Calculated properties

With HSE06, we obtain for Al on Si's site next to interstitial C in diamond cubic Si [Fd-3m] (charge 0, spin 1/2, about C2v symmetry, nucleus: Si with 4 Si at 2.33 to 2.36 Å, 3.24 Å from the atom with the most spin, mean of 4 alike) (remark: the isotropic part lacks core polarization) an eigenvalue of A(²⁹Si) closest to zero of -29.7 MHz, a ²⁹Si hyperfine parameter A_2 (principal values ordered by magnitude) of -30.7 MHz and a ²⁹Si A-tensor eigenvalue of greatest magnitude of -43.3 MHz.